DFT results

- Sn2Pd2ZrSc (R3m, no. 160): r2SCAN mean Bader charge (Sc) 1.63 e, mean Bader charge (Zr) 1.68 e, mean Bader charge (Pd) -1.42 e, mean Bader charge (Sn) -0.24 e
- PtTa2C (R-3m, no. 166): r2SCAN interband ε2 (3 eV) 15, interband ε2 (5 eV) 11
- CsW2O2F9 (P2/c): r2SCAN mean Bader basin volume (Cs) 35.9 Å³, mean Bader basin volume (W) 8.8 Å³, mean Bader basin volume (O) 18.5 Å³, mean Bader basin volume (F) 15.9 Å³
- Zn2Cu3Ba (P6/mmm, no. 191): r2SCAN permittivity at 633 nm (ε1) -13, permittivity at 633 nm (ε2) 9.0